Simulation summary

Formula & Space group & Case & Theory & Result \\
\hline
(001) HfBa2O4 surface & I4/mmm & 13.3-Å-thick slab & r2SCAN & specific surface energy 0.59 J/m^2 \\
GaBAsSb & Pmm2 & neutral Sb_Ga, periodic cell with 32 atoms & HSE06 & D(E) averaged from about 0.4 eV below to about 0.4 eV above EF 0.124 states/eV per atom \\
SnGe6Si9 & Pm & - & B3LYP & theoretical largest gap near EF 1.167 eV; theoretical HOMO-LUMO gap 1.167 eV \\
Ni4PdV & F-43m & neutral Vac_V, periodic cell with 24 atoms & r2SCAN & D(E) averaged from about 0.4 eV below to about 0.4 eV above EF 1.204 states/eV per atom \\